PBEsol+DMFT run on cubic chromium manganese ruthenium arsenide (CrMnRuAs) (F-43m, #216), (110) slab, t_film = 8.3 Å finished: long-time d-shell moment in the paramagnet (maximum over sites) = 4.219 μ_B, largest unscreened (instantaneous) d-shell local moment = 4.326 μ_B
PBEsol+DMFT run on Ba4Rh2AuZn (P-6m2) finished: long-time d-shell moment in the paramagnet (maximum over sites) = 0.083 μ_B, largest unscreened (instantaneous) d-shell local moment = 0.999 μ_B, quasiparticle mass renormalisation = 1.043